Simulation summary

When WMoPb2O8 (space group I-4) is calculated with DFT (r2SCAN), the direction-averaged hole mass m_h (harmonic mean) is 1.340 m_e. When LaYGeI2 (space group P2/m) is calculated with r2SCAN+rVV10, the direction-averaged hole mass m_h (harmonic mean) is 0.667 m_e, the Voigt–Reuss–Hill shear modulus is 15.48 GPa, the isotropic Young's modulus in the Voigt–Reuss–Hill (VRH) scheme is 38.75 GPa, the highest Gamma-point phonon wavenumber of the calculated cell is 196.6 cm^-1 and the isotropic Poisson ratio (VRH) is 0.252. When a 2D form of Si2AsP (space group Cm) (2L) is calculated with PBE+D3(BJ) (remark: doubtful), the direction-averaged hole mass m_h (harmonic mean) is 0.984 m_e. We ran DFT-LDA on Ag6InLiO4 (space group R-3m) and found that its direction-averaged hole mass m_h (harmonic mean) is 0.602 m_e. We ran DFT (PBE) on Al2In2HgCdO8 (space group Pm) (remark: doubtful) and found that its direction-averaged hole mass m_h (harmonic mean) is 2.852 m_e. We ran DFT-LDA on CuInHfO4 (space group Imma) and found that its direction-averaged hole mass m_h (harmonic mean) is 2.094 m_e. When Zn4Te2SeS (space group P-42m) is calculated with DFT (PBE), the direction-averaged hole mass m_h (harmonic mean) is 0.199 m_e, the Voigt–Reuss–Hill shear modulus is 25.94 GPa, the isotropic Young's modulus in the Voigt–Reuss–Hill (VRH) scheme is 66.74 GPa, the highest Gamma-point phonon wavenumber of the calculated cell is 253.4 cm^-1, the mixing energy relative to Zn4Se3S and Zn4Te3S in the P-43m structure is 13.45 meV/atom and the isotropic Poisson ratio (VRH) is 0.286. We ran optB88-vdW on BiSbSe2Te (space group R3m) and found that its direction-averaged hole mass m_h (harmonic mean) is 0.121 m_e. We ran r2SCAN+D3(BJ) on MoWSe4 (space group C2/m) and found that its direction-averaged hole mass m_h (harmonic mean) is 0.880 m_e. We ran DFT-LDA on InScLa2O6 (space group P21/c) and found that its direction-averaged hole mass m_h (harmonic mean) is 1.145 m_e. When a 2D form of copper(I) sulfate (space group Fddd) (layer count 1) is calculated with r2SCAN+D4, the direction-averaged hole mass m_h (harmonic mean) is 2.139 m_e. We ran WC on SnMg2Ge5O8 (space group Pm) and found that its direction-averaged hole mass m_h (harmonic mean) is 0.911 m_e. We ran revPBE on RbCs3Br2I2 (space group I4mm) and found that its direction-averaged hole mass m_h (harmonic mean) is 1.647 m_e and its mixing energy relative to Cs2BrI and Rb2BrI in the P4/mmm structure is 3.245 meV/atom. We ran DFT (PBE) on Ba4Al2TaNbO12 (space group I4/mmm) (remark: doubtful) and found that its direction-averaged hole mass m_h (harmonic mean) is 1.512 m_e. We ran AM05 on Cs4I3Br (space group Im-3m) and found that its direction-averaged hole mass m_h (harmonic mean) is 0.931 m_e, its Voigt–Reuss–Hill shear modulus is 7.39 GPa, its isotropic Young's modulus in the Voigt–Reuss–Hill (VRH) scheme is 18.36 GPa, its highest Gamma-point phonon wavenumber of the calculated cell is 68.14 cm^-1, its mixing energy relative to CsBr and CsI in the Pm-3m structure is 10.64 meV/atom and its isotropic Poisson ratio (VRH) is 0.242. We ran vdW-DF2 on a 2D form of MoWTe4 (space group Pmma) (layer count 1) and found that its direction-averaged hole mass m_h (harmonic mean) is 0.625 m_e. When a 2D form of Sn3S5Se (space group Cm) (layer count 1) is calculated with PBE+D3(BJ), the direction-averaged hole mass m_h (harmonic mean) is 0.444 m_e. When SnSi2Ge3 (space group I-4m2) is calculated with GLLB-SC, the direction-averaged hole mass m_h (harmonic mean) is 0.103 m_e. When Na6S5O (space group P31m) is calculated with DFT (PBEsol) (remark: doubtful), the direction-averaged hole mass m_h (harmonic mean) is 2.134 m_e. When HfTiO4 (space group I-4m2) is calculated with PBEsol+U (remark: doubtful), the direction-averaged hole mass m_h (harmonic mean) is 2.582 m_e. When AlGa2As3 (space group Cc) is calculated with DFT (PBEsol), the direction-averaged hole mass m_h (harmonic mean) is 0.155 m_e. When zinc zirconate (space group R3c) is calculated with revPBE (remark: doubtful), the direction-averaged hole mass m_h (harmonic mean) is 2.748 m_e. We ran PBE+D3(BJ) on a sheet of Al2TeSe (space group R3m) (2 layers) and found that its direction-averaged hole mass m_h (harmonic mean) is 0.232 m_e. We ran DFT (PBEsol) on Zn2SiGeAs4 (space group I-4) and found that its direction-averaged hole mass m_h (harmonic mean) is 0.106 m_e, its Voigt–Reuss–Hill shear modulus is 42.20 GPa, its isotropic Young's modulus in the Voigt–Reuss–Hill (VRH) scheme is 105.8 GPa, its highest Gamma-point phonon wavenumber of the calculated cell is 378.7 cm^-1, its isotropic Poisson ratio (VRH) is 0.254 and its longitudinal wave velocity of the polycrystalline aggregate is 5.031 km/s. When Ga4AlP4As (space group R3m) is calculated with DFT (PBEsol), the direction-averaged hole mass m_h (harmonic mean) is 0.215 m_e, the Voigt–Reuss–Hill shear modulus is 49.57 GPa, the isotropic Young's modulus in the Voigt–Reuss–Hill (VRH) scheme is 123.8 GPa, the elastic constant C11 is 157.6 GPa and the elastic constant C12 is 49.63 GPa. We ran optB88-vdW on Ga2Al2P3N (space group Fmm2) and found that its direction-averaged hole mass m_h (harmonic mean) is 0.354 m_e. When Nb2VTaO10 (space group Pm) is calculated with vdW-DF2 (remark: doubtful: it relaxed to a cell whose proportions differ from the given one's by over 8%), the direction-averaged hole mass m_h (harmonic mean) is 8.001 m_e and the mixing energy relative to TaNbO5 and VNbO5 in the Pmc21 structure is 3.711 meV/atom. We ran WC on AlGa2Li3SO5 (space group P1) and found that its direction-averaged hole mass m_h (harmonic mean) is 1.039 m_e and its mixing energy relative to Li3Ga2AlO6 and Li3Ga2AlS6 in the C2/m structure is 99.01 meV/atom. We ran PBE+D3(BJ) on GaIn3Se4 (space group P1) and found that its direction-averaged hole mass m_h (harmonic mean) is 0.236 m_e. We ran PW91 on K2Ag4Cl4IBr (space group Pm) (remark: doubtful) and found that its direction-averaged hole mass m_h (harmonic mean) is 3.296 m_e. When Pb4CdTe5 (space group I4/m) is calculated with DFT (r2SCAN) (remark: doubtful: the gap is so narrow that the bands may be inverted), the direction-averaged hole mass m_h (harmonic mean) is 0.215 m_e. When HfGeSi4N8 (space group P1) is calculated with DFT (PBEsol) (remark: doubtful), the direction-averaged hole mass m_h (harmonic mean) is 1.458 m_e.